Computed values

PBEsol gives Pb incorporated on the In sublattice (PbIn) (11-fold site) in tetragonal Zr-Pt-In compound ZrPtIn5 (P4/mmm) (1 in 20) a substitution energy of 0.8 eV.

HSE06 gives Zr incorporated on the Y sublattice (ZrY) in monoclinic YCuS2 (yttrium copper sulfide) (P21/c) (1 in 8) a calculated largest gap near E_F of 1.319 eV, a calculated E_LUMO − E_HOMO of 0.815 eV, a net μ_spin per cell of 1 Bohr magnetons and a highest spin moment of any atom of 0.599 Bohr magnetons.